First-principles data

Compound & Space group & Case & experiment & Theory & Remark & Result \\
\hline
Si$_{3}$N$_{4}$ & - & recoil event initiated on the silicon sublattice, β-Si$_{3}$N$_{4}$ form, 0 K, 182-atom system, one knock-on event transferring 74 eV to an atom with 4 bonded N neighbours, aimed 55° away from one and about 3° away from [$\bar{1}$010], initial line of flight missing the N site 3.2 Å ahead by 0.9 Å & - & HSE06 on r²SCAN geometries & not checked against measurements & energy stored in the relaxed damage 16.83 eV \\
clean Mo(110) surface & - & N atom (bonded to 2 C and Hf) of intact adsorbed Hf(NMe2)4, adsorbed at an areal density of 0.89/nm² & - & r²SCAN+rVV10 & - & shortest bond length N-C 1.44 Å; longest bond length N-C 1.45 Å; bond length N-Hf 2.07 Å; height above the adsorbate-free surface's top heavy atom 4.7 Å \\
reaction SiCl* + H* → HCl* + Si* on Si-terminated TiSi(210) (axes b < c < a) & - & - & - & harmonic transition-state theory on optB88-vdW//rev-vdW-DF2 & the same calculation in rev-vdW-DF2 missed its lab check on barriers; only an estimate, as no saddle converged & log10 of the forward rate constant in s⁻¹ (200 °C, per site at unit coverages) -2.0; log10 of the forward rate constant in s⁻¹ (300 °C, per site at unit coverages) 0.6; log10 of the forward rate constant in s⁻¹ (400 °C, per site at unit coverages) 2.5; log10 of the backward rate constant in s⁻¹ (300 °C, per site at unit coverages) 8.5 \\
rutile GeO$_{2}$ & - & N replacing O, charge 0, spin 1/2, about C2v symmetry, nucleus: Ge with 6 O at 1.88 to 1.91 Å, 4.35 Å from the atom with the most spin & - & r²SCAN on HSE06 geometries & - & quadrupole coupling eQVzz/h of ⁷³Ge 12.8 MHz; net spin on the atom (in its Voronoi cell) -0.001 electrons \\
amorphous SiO$_{2}$ film surface with an areal OH density of 4.1/nm² & - & inhibitor layer of benzaldehyde (bound by benzaldehyde + H* → C7H7O*), surface cell area 1.45 nm² & - & r²SCAN+rVV10 & this method missed its lab check on layers' densities and losses; one patch of a glass that a learned potential made; the slab has a lower form; this layer may not form & saturation coverage (until sites run out or further molecules gain over 0.5 eV less than the first) 3.4 molecules per nm² \\
isolated neutral Y–Pb atom pair & - & minimum-energy electronic state among those found & - & scalar-relativistic r²SCAN & - & energy of the next electron configuration found above the lowest (1.6 Å apart) 0.47 eV; energy of the next electron configuration found above the lowest (1.8 Å apart) 0.98 eV; energy of the next electron configuration found above the lowest (2 Å apart) 0.89 eV; energy of the next electron configuration found above the lowest (2.2 Å apart) 0.38 eV; energy of the next electron configuration found above the lowest (2.4 Å apart) 0.10 eV; energy of the next electron configuration found above the lowest (2.6 Å apart) 0.12 eV \\
a shorted capacitor of tetragonal (P4mm) PbTiO3 (001) between RuO2-ended SrRuO3(001) electrodes & - & 17 cation planes thick, ending in PbO, cubic perovskite SrRuO3 strained to fit the film, abrupt single-domain model, with Sr in place of all the outermost cations at its top interface & - & PBEsol with a finer k-mesh on r²SCAN+rVV10 geometries & not checked against measurements & energy difference between the polarities (polarized up minus down) -0.10 J/m² \\
adsorbed Al(CH$_{3}$) on Rh(211) & - & - & - & RPBE//rev-vdW-DF2 & the same calculation in rev-vdW-DF2 missed its lab check & formation energy (against Al(s), CH4(g) and H2(g)) -1.48 eV \\
the aqueous oxidation of the Si-Si bond of SiH2(OH)-SiH2SiH3 (a cluster model of silicon) by H2O2 & - & 3 further explicit waters, etchant at 1 mol/L, multistep oxidation & - & ωB97M-V/C-PCM//B3LYP-D4 & this method missed its lab check & Gibbs energy of the reactant complex relative to the separated reactants (25 °C) 22.4 kJ/mol; Gibbs energy of the first transition state relative to the separated reactants (Si-O forms and H transfer, 25 °C) 79.6 kJ/mol; Gibbs energy of the intermediate relative to the separated reactants (adduct, 25 °C) 80.8 kJ/mol; Gibbs energy of the second transition state relative to the separated reactants (Si-O forms, Si-Si breaks, O-O breaks and H transfer, 25 °C) 107.9 kJ/mol; Gibbs energy of the product complex relative to the separated reactants (25 °C) -506.2 kJ/mol \\
zinc-blende BN & - & interstitial N, spin-1 defect with charge +1, near-D2d geometry & - & HSE06 & such values missed their lab check; not corrected for spin contamination & zero-field splitting D (spin-spin part only) 7799 MHz; size of the zero-field splitting E (spin-spin part only) 0.00 MHz \\
the a fault with a vector of about [0.7 -0.7 0.5], which began as the antiphase boundary on (1 1 0) with displacement vector 1/2[1 -1 1] in CsCl-type RhAl & - & - & - & PBEsol & not checked against measurements; it slid to another displacement vector as it relaxed & antiphase boundary energy 0.699 J/m² \\
α-Al2O3 & R-3c & F on O's site next to Mg on Al's site, in its lowest form at each charge & - & DD-r²SCAN & not checked against measurements & relaxation volume (charge +1, Fermi level at the valence band top) 5.9 Å³; relaxation volume (charge +1, Fermi level at the conduction band bottom) 14.0 Å³ \\
amorphous In-Ga-Zn-O (In:Ga:Zn = 1:3:2) & - & O atom (bonded to 1 In, 1 Ga and 1 Zn; 3.76 Å from the defect) at an O vacancy holding one H (charge +1; as H on metal; the missing O was bonded to 2 In, 1 Ga and 1 Zn; nearest metals In at 2.1 Å, In at 2.2 Å, Ga at 2.2 Å, Zn at 2.6 Å and Zn at 3.6 Å) & - & LAK on r²SCAN geometries & such values missed their lab check; a learned potential made the glass & quadrupole coupling C_Q of ¹⁷O 4.83 MHz \\
gaseous NiCpH & - & name: (cyclopentadienyl)hydridonickel & - & ωB97M-V//ωB97X-D3(BJ) & - & change in the anion's energy on relaxing from the neutral's geometry -0.18 eV \\
Si & - & Zn–O complex (Zn$_\text{Si}$–O$_\text{i}$), lowest-energy structure taken separately for each charge & - & r²SCAN & - & relaxation volume (charge -1, Fermi level at the valence band top) 12.3 Å³; relaxation volume (charge -1, Fermi level at the conduction band bottom) 15.1 Å³; slope of the formation energy with tensile biaxial strain in the (001) plane (charge -1, Fermi level at the valence band top, minimum over orientations) -116 meV/%; slope of the formation energy with tensile biaxial strain in the (001) plane (charge -1, Fermi level at the valence band top, maximum over orientations) -49 meV/%; slope of the formation energy with tensile strain under uniaxial stress along [110] (charge -1, Fermi level at the valence band top, minimum over orientations) -113 meV/%; slope of the formation energy with tensile strain under uniaxial stress along [110] (charge -1, Fermi level at the valence band top, maximum over orientations) 4 meV/% \\
GaN & - & Ge–vacancy complex (Ge$_\text{Ga}$–V$_\text{Ga}$), charge -1, spin 1/2, about Cs symmetry, nucleus: Ga with 4 N at 1.92 to 1.98 Å, 1.92 Å from the atom with the most spin, mean of 2 alike & - & PBEsol on HSE06 geometries & the isotropic part lacks core polarization & isotropic ⁶⁹Ga hyperfine coupling a -71.4 MHz; axial ⁶⁹Ga hyperfine coupling b (A∥ = a + 2b) 1.10 MHz \\
an isolated pair of neutral Ni and Cu atoms & - & lowest electronic state found & - & scalar-relativistic r²SCAN & - & highest occupied orbital energy (2 Å apart) -3.81 eV \\
clean TiN(100) surface & - & C atom (bonded to 2 F and C, and to Ti of the surface; one of 2 alike) of intact adsorbed hexafluorobutadiene, adsorbed at an areal density of 0.86/nm² & - & RPBE ΔSCF on r²SCAN+rVV10 geometries & not checked against measurements; partly dissociated, with a bond stretched by over 18%; at best metastable, as a reacted form is lower & core-level C 1s binding-energy shift (relative to C bonded to 2 F and C in gaseous C4F6, after adding the adsorbate-free surface's work function) -5.94 eV \\
ordered In$_{0.125}$Al$_{0.875}$N & Cm & Ca replacing Al, alloy with ordered site occupancy, 2a crystallographic site with 4 adjacent nitrogen atoms, 1.91 Å away on average & - & DD-RSH-CAM & a further charge may be stable; this method missed its lab check & highest stable charge 0.00 e; lowest stable charge -1 e \\
the reaction CH2ICO* + O* → CHICO* + OH* on Ru(0001) & - & - & - & harmonic transition-state theory on r²SCAN+rVV10//rev-vdW-DF2 & the same calculation in rev-vdW-DF2 missed its lab check on barriers; the barrier may be too low, as DFT didn't follow the whole path; a reactant or product has no intact minimum & log10 of the backward rate constant in s⁻¹ (300 °C, per site at unit coverages) -3.9 \\
interstitial hydrogen near the interfaces of SiO$_{2}$ on the polar basal faces of 4H-SiC & - & 2.0 Å into the amorphous SiO2 from interface 2, the C face, (000-1), of 4H-SiC against SiO2, bonded to 1 O at charge +1, bonded to 1 C at charge -1 & - & HISS & one site in one model; the H stays a proton, with its electrons on the stack's own atoms; its depth differs with its charge; the same calculation in HSE06 missed its lab check & effective correlation energy U (charge 0) 0.05 eV \\
InGaZnO$_{4}$ in a low-density amorphous state at 5.24 g/cm³ & - & O atom (bonded to 1 In, 1 Ga and 1 Zn at 1.86 to 2.17 Å), quenched sample no. 4, free of defects & - & r²SCAN & such values missed their lab check; a learned potential made the glass & quadrupole coupling C_Q of ¹⁷O 6.12 MHz; field-gradient asymmetry η 0.61 \\
GaAs & - & Cr replacing Ga, total spin moment of 3 μB in the 0 charge state and 4 μB in the -1 charge state & GaAs (F-43m): defect level above the valence band = 0.81 eV (for Cr, single acceptor (0/-)), defect level below the conduction band = 0.79 eV (single crystal, for Cr, deep acceptor, compensated, photoconductivity) & HISS & this method missed its lab check & transition level above valence band (0/-1) 0.53 eV; transition level below conduction band (0/-1) 1.19 eV \\
V_O + 2 H near the a-Al$_{2}$O$_{3}$/a-InGaZnO$_{4}$ interface & - & 0.4 angstroms inside the Al$_{2}$O$_{3}$ (amorphous) from interface 2 & - & HSE06 & one site in one model; includes a wider rearrangement of the stack; an unsure charge correction; a lower structure may be missing; the passivant doesn't stay bonded at the defect; not checked against measurements & passivation reaction energy (negative if exothermic) exchanging atoms with H2 molecules (Fermi level at mid-gap of amorphous InGaZnO4) -3.54 eV \\
wurtzite AlN with Y on 33.3% of the cation sites & - & (0001) film at -2% biaxial strain, one quasi-random Al32Y16N48 cell & - & r²SCAN+rVV10 & not checked against measurements & static permittivity perpendicular to c (at fixed strain) 10.35; static permittivity along c (at fixed strain) 12.60 \\
initially bare InP(110), after adsorbing 8.2 H per nm² & - & 1.47 nm² cell & - & HSE06//r²SCAN+rVV10 & r2SCAN+rVV10 missed its lab check on level shifts & highest occupied level of the slab's upper half (relative to vacuum) -5.51 eV; lowest unoccupied level of the slab's upper half (relative to vacuum) -3.46 eV \\
NiSi & Pnma & free-standing 0.84 nm thick (001) film, 12 atomic layers, both faces Si-terminated and cut 0.59 Å above the next Ni layer, with 5.9 H atoms/nm² adsorbed in an ordered layer on the top face & - & r²SCAN & - & height of H above the film's highest atom 1.43 Å; shortest distance from adsorbed H to Si 1.50 Å \\
unsupported (101) nanosheet comprising 8 cationic layers of orthorhombic Pca21-HfO$_{2}$ & - & c as the polar axis, uptake of 1 H$_{2}$O per surface in a 36 Å² cell & - & r²SCAN+rVV10 & not checked against measurements; it may have no barrier to the lower form; sensitive to the arrangement of H; only metastable; the k-mesh can miss a band edge & electron affinity (from the bulk band edge, polarization's positive face) 0.96 eV; electron affinity (from the bulk band edge, polarization's negative face) 3.23 eV \\
Pd at the coincidence-lattice interface between Cu(111) and Si-terminated 3C-SiC(111) & - & one impurity atom per 0.72 nm², near-coincidence match of 13:9 surface cells, in-plane rotation 13.9°, misfit accommodated by straining SiC -1.4% and -1.4% & - & RPBE & the same calculation in r2SCAN missed its lab check; an idealized interface, with no sites tried inside the SiC; the conductor would break within itself first; includes a transfer of charge that parted faces wouldn't have & Rice-Wang change in the work of separation per solute atom (negative if embrittling) (solute on the SiC fracture surface) -0.44 eV \\
t-HfO$_{2}$:Mn (P42/nmc) with 3.12% Mn on the cation sublattice and 1.56% charge-compensating V_O on the O sublattice & - & fully relaxed Hf$_{31}$MnO$_{63}$ supercell, one special quasi-random structure & - & LDA & not checked against measurements & computed band gap (counting any defect levels) 1.77 eV \\
Pca2₁ HfO$_{2}$ with 6.25% Ce on the cation sites & - & biaxially strained (-1%) (001) film, single Hf$_{30}$Ce$_{2}$O$_{64}$ SQS, coherent polarization reversal, O-crossing path through Pbcm (cation planes traversed) & - & HSE06 on r²SCAN+rVV10 geometries & - & computed band gap (at the transition state) 3.94 eV \\
C in place of one Ta atom 1.3 Å below the Al-terminated Al3Ta(110) surface & - & C relaxes off the site & - & r²SCAN+rVV10 on rescaled rev-vdW-DF2 geometries & the same calculation in rev-vdW-DF2 missed its lab check on pure metals & substitution energy (C taken from gaseous CH4 minus 2 H2, Ta returned to solid Ta) 4.94 eV; segregation energy (from the like site 4.0 Å deep, negative if this site is favored) -0.02 eV \\